Compound & Space group & Functional & Result \\
\hline
Li$_{3}$CuAl$_{4}$Si$_{8}$O$_{24}$ & P2 & DFT-r2SCAN & density ρ 3.39 g cm⁻³; E$_{hull}$ (compound itself excluded from the hull) 32 meV per atom; cohesion energy 6.14 eV atom⁻¹ \\
PtAl$_{7}$F$_{24}$ & P-1 & r2SCAN0 & average volume per atom 11 Å³ per atom \\